First-principles data

formula  symmetry  experimental value  functional  shear modulus [GPa]  Young's modulus [GPa]
Cu4YCaSi4  P4/mmm, #123  -  r²SCAN  71  176
LuKO2  R-3m, #166  -  r²SCAN  61  151
cadmoselite (CdSe)  -  shear modulus 15.3 GPa, Young's modulus 42 GPa  r2SCAN+rVV10  14  39
Pd3SrO4  Pm-3n, #223  -  r²SCAN  71  187